Computed values

According to DFT (PBEsol), Sr₂Cu₂CdO₂Se₂ in I4/mmm, #139 (on the lattice of Sr2Cu2ZnO2Se2) has an average nearest-neighbour interatomic distance of 2.351 Å and an average distance from the Cd site to its 4 nearest neighbors of 2.019 Å.
At the rev-vdW-DF2 level, LaHI₂ in P6₃/mmc, #194 shows a hole conductivity effective mass (directional harmonic mean) of 2.217 m_0.
According to hybrid DFT (HSE06), Pb₇SnSe₈ in Fm-3m, #225 (+0.5% biaxial strain in the (001) plane) has a calculated bandgap of 0.4 eV.
According to vdW-DF-cx, CsCdIrCl₆ in P312, #149 (remark: without LO-TO splitting) has a highest Γ-point phonon frequency of 324 cm-1.
At the hybrid DFT (HSE06) level, Ga₆AlN₃As₄ in Imm2, #44 shows a calculated bandgap of 0.4 eV.
At the DFT (PBEsol) level, chalcopyrite LiInSe₂ in I-42d, #122 shows a formation energy from the elements of -0.8 eV/atom.
At the DFT (LDA) level, ZnMoF₆ in P4/mmm, #123 (P4/mmm order with 33% unlike pairs) (remark: doubtful: it includes the strain energy of another functional's geometry) shows a total energy with respect to the Fm-3m-ordered phase of 151.5 meV atom⁻¹.
At the DFT (LDA) level, Zr3SnN in Cmcm shows a V/N of 17 Å³ per atom.